MgZnCl4 (space group Pc, monoclinic) was studied in DFT-LDA, where its electron band mass equals 0.38 mₑ.

Within DFT (r2SCAN), a two-dimensional crystal of MoTe4Br (space group P-1, triclinic) (N = 2 layers) is found to have an electron band mass of 0.40 mₑ.

SnPbZr6O8F12 (space group F-43m, cubic) was studied in DFT (PBE), where its electron band mass equals 1.08 mₑ.

KTaS3 (space group R3m, rhombohedral) was studied in DFT (PBEsol) (remark: doubtful: the gap is so narrow that the bands may be inverted), where its electron band mass equals 0.37 mₑ.

In3Al3SbP3As2 (space group Cm, monoclinic) was studied in DFT (PBE), where its electron band mass equals 0.08 mₑ.

Within PBE+D3(BJ), Hf2ZrS6 (space group C2/m, monoclinic) (remark: doubtful) is found to have an electron band mass of 0.57 mₑ.

Ta3NbN4 (space group C2, monoclinic) was studied in DFT (r2SCAN) (remark: doubtful), where its electron band mass equals 0.51 mₑ.

Within DFT (r2SCAN), TaAsO5 (space group C2/c, monoclinic) is found to have an electron band mass of 0.87 mₑ.

Within SCAN, In2Al5GaAs8 (space group Imm2, orthorhombic) is found to have an electron band mass of 0.12 mₑ.

Within DFT (PBE), CsRb5O2Br2 (space group I4/mmm, tetragonal) is found to have an electron band mass of 0.31 mₑ.

Ba3ZrTiSnO9 (space group Amm2, orthorhombic) was studied in PBE+U, where its electron band mass equals 0.57 mₑ.

WMoTe4 (space group C2/m, monoclinic) was studied in optB88-vdW (remark: doubtful), where its electron band mass equals 0.58 mₑ.

Within TPSS, In4Al2P3As3 (space group Cm) is found to have an electron band mass of 0.06 mₑ.

A two-dimensional crystal of BiSbTe3 (space group P2/m, monoclinic) (number of layers: 1) was studied in r²SCAN+D4, where its electron band mass equals 0.11 mₑ.

beta-quartz GeO2 (space group P6222) was studied in DFT (PBE), where its electron band mass equals 0.37 mₑ.

A sheet of SnZnSe2 (space group R3m) (1 layer) was studied in rev-vdW-DF2 (remark: doubtful), where its electron band mass equals 0.44 mₑ.

In2Sc4AlN7 (space group Imm2, orthorhombic) was studied in DFT (PBE), where its electron band mass equals 0.34 mₑ.

Within AM05, cubic perovskite cesium cadmium tribromide (space group Pm-3m, cubic) is found to have an electron band mass of 0.13 mₑ.

A sheet of MgSn2GeO4 (space group Pm) (2 layers) was studied in r²SCAN+rVV10, where its electron band mass equals 0.46 mₑ.

Within DFT (r2SCAN), Ga6Al5InAs3Sb9 (space group Cm, monoclinic) is found to have an electron band mass of 0.09 mₑ.

A sheet of SnGe3Se4 (space group P21/m) (2 layers) was studied in DFT-LDA, where its electron band mass equals 0.20 mₑ.

Within DFT-LDA, KLi3Nb4O12 (space group R3, rhombohedral) (remark: doubtful) is found to have an electron band mass of 1.64 mₑ.

Within DFT-LDA, a two-dimensional crystal of α-germanium(II) selenide (space group Pnma, orthorhombic) (number of layers: 1) is found to have an electron band mass of 0.20 mₑ.

NaLaCd4P4 (space group P2/m, monoclinic) was studied in DFT (PBEsol) (remark: doubtful), where its electron band mass equals 0.24 mₑ.